## Pd dopant at the fcc-Cu Σ17[001](410) STGB, substituting on the most compressed Cu site, one solute atom per 0.79 nm²
r2SCAN results
remark: this method missed its lab check
E_seg relative to a substitutional site in bulk Cu (negative if bound): 0.37 eV

## β-Ga2O3 in C2/m, Ge on Ga's site next to N on O's site, charge +1, spin 1/2, on the Ga site with 4 O at a mean 1.84 Å and the O site with 3 Ga at a mean 1.87 Å, about C1 symmetry, nucleus: O with 3 Ga at 1.84 to 1.94 Å, 2.93 Å from the atom with the most spin
r2SCAN on HSE06 geometries results
electric quadrupole interaction constant eQV_zz/h of O-17: 5.91 MHz
Voronoi atomic spin population ρ: 0.033 electrons

## a-InGaO (In:Ga = 1:5), Ga atom (bonded to 6 O; 3.49 Å from the defect) at an O vacancy holding one H (charge -1; as H on metal; the missing O was bonded to 1 In and 2 Ga; nearest metals In at 1.8 Å, Ga at 2.0 Å, Ga at 2.2 Å, Ga at 3.3 Å and Ga at 3.5 Å)
r2SCAN results
remark: such values missed their lab check; a learned potential made the glass; metals trap two of the electrons, and in HSE06 such forms are almost never as stable as charge +1
C_Q (e²qQ/h) of ⁷¹Ga: -28.8 MHz
quadrupolar asymmetry: 0.27

## Ni2Al3 in P-3m1, Cu migration by the vacancy mechanism, on Al's site, paired with a vacancy of Al, rich limits set by the pure elements or spontaneous vacancies, ignoring other compounds
RPBE on r2SCAN geometries results
remark: the same calculation in r2SCAN missed its lab check; diffusion in real samples may be far faster
Q with thermal equilibrium vacancies (Ni-rich limit): 2.67 eV
Q with thermal equilibrium vacancies (Al-rich limit): 3.67 eV

## gallium nitride, B–F complex (BGa–FN), charge +1, spin 1/2, about C1 symmetry, nucleus: B with 3 N at 1.53 Å, part of the defect, 3.71 Å from the atom with the most spin
DD-PBE0 on HSE06 geometries results
remark: this charge is never the stable one
a_iso(¹¹B): -0.47 MHz
A_dip(¹¹B) (A∥ = A_iso + 2A_dip): 0.54 MHz
¹¹B quadrupolar coupling constant C_Q: 3.66 MHz
Voronoi atomic spin population ρ: 0.005 electrons

## an O vacancy near the interface of SiO2 on Si0.75Ge0.25(110) strained to Si, 2.6 Å into the amorphous SiO2 from interface 2, at a site bonded to 2 Si
r2SCAN results
remark: one site in one model; one charge is only metastable; the carrier is trapped on other atoms nearby; its rebonding leaves an atom further out short of a bond; the same calculation in HSE06 missed its lab check
Fermi level position above the Si₀.₇₅Ge₀.₂₅ VBM where the stable charge state changes between +2 and +1: -0.17 eV
Fermi level position above the Si₀.₇₅Ge₀.₂₅ VBM where the stable charge state changes between +1 and 0: -1.39 eV

## AlN(0001) with 0.75 ML F (relative to top-layer Al), ligand transfer F* + BCl3 → Cl* + BFCl2, which hands Cl to a top Al atom (originally bonded to 3 N and 3 F), 1.33 nm² cell
HSE06-D3(BJ)//r2SCAN+rVV10 results
remark: not checked against measurements; the polar slab has an unscreened field
most strongly bound state energy found, relative to the isolated reactants: -2.95 eV
ΔE_rxn from the most strongly bound state found to the separated products: 2.22 eV

## reaction H2* → 2 H* on Al-terminated γ-TiAl(110) precovered with 4.4 N(CH3)2 per nm², 1.37 nm² cell
RPBE//rev-vdW-DF2 results
remark: the saddle is mainly another motion than the bond's breaking; it binds differently on the clean surface
transition-state energy relative to that on the clean surface, both referenced to the gas phase: -0.15 eV